DFT results

1. LaScB₁₂ in No. 123: DFT (r2SCAN) elastic constant (C11) 478 GPa, elastic constant (C12) 24.2 GPa, elastic constant (C13) 23.3 GPa, elastic constant (C33) 477 GPa, elastic constant (C44) 30.6 GPa, elastic constant (C66) 50.6 GPa
2. Na₄UMo₄O₁₆ in No. 88: r²SCAN+U elastic constant (C11) 75.5 GPa, elastic constant (C12) 29.6 GPa, elastic constant (C13) 36.1 GPa, elastic constant (C33) 70.1 GPa, elastic constant (C44) 20.8 GPa, elastic constant (C66) 18.9 GPa
3. Mn₂Al₁₃ in No. 2: DFT (r2SCAN) elastic constant (C11) 165 GPa, elastic constant (C12) 57.9 GPa, elastic constant (C13) 41.4 GPa, elastic constant (C22) 171 GPa, elastic constant (C23) 40.8 GPa, elastic constant (C33) 164 GPa
4. TaTe₄I in No. 2: r²SCAN+rVV10 elastic constant (C24) 0.0 GPa, elastic constant (C25) -1.7 GPa, elastic constant (C26) 0.4 GPa, elastic constant (C34) 8.5 GPa, elastic constant (C35) 2.1 GPa, elastic constant (C36) -0.9 GPa
5. C₂H₆O₆S₂Zn in No. 9: r²SCAN+rVV10 elastic constant (C11) 42.4 GPa, elastic constant (C12) 5.5 GPa, elastic constant (C13) 6.7 GPa, elastic constant (C22) 44.3 GPa, elastic constant (C23) 14.0 GPa, elastic constant (C33) 29.0 GPa
6. PbZrO₃ (lead zirconate) in No. 74: DFT (r2SCAN) elastic constant (C44) 71.6 GPa, elastic constant (C55) 69.4 GPa, elastic constant (C66) 73.0 GPa
7. Co₂AgZn₉ in No. 123: DFT (r2SCAN) elastic constant (C11) 149 GPa, elastic constant (C12) 82.7 GPa, elastic constant (C13) 103 GPa, elastic constant (C33) 153 GPa, elastic constant (C44) 72.7 GPa, elastic constant (C66) 65.2 GPa
8. Ti5AlGe3 in P63/mcm: DFT (r2SCAN) elastic constant (C11) 256 GPa, elastic constant (C12) 95.7 GPa, elastic constant (C13) 60.9 GPa, elastic constant (C33) 270 GPa, elastic constant (C44) 77.6 GPa